{"compound": "hexagonal La5Sn3Cl", "space_group": "P63/mcm", "system": "neutral N_i, 36-atom host supercell", "method": "HISS", "remark": "doubtful: the average over energy may be far from the value at the Fermi level itself, and can even change the other way", "DOS within ~0.4 eV of EF [states/eV per atom]": 0.539}
{"compound": "Sc2Ti2BiSb", "space_group": "I4mm", "system": "Sn substituting for Sb, 1 in 5", "method": "HSE06", "DOS within ~0.4 eV of EF [states/eV per atom]": 0.861}
{"compound": "AgCu2O4", "space_group": "C2/c", "system": "F substituting for O, 1 in 16", "method": "HSE06", "DOS within ~0.4 eV of EF [states/eV per atom]": 0.217}
{"compound": "cubic Y4IrIn", "space_group": "F-43m", "system": "Co_Ir, on 1 of 4 sublattice sites", "method": "r2SCAN+rVV10", "DOS within ~0.4 eV of EF [states/eV per atom]": 0.772}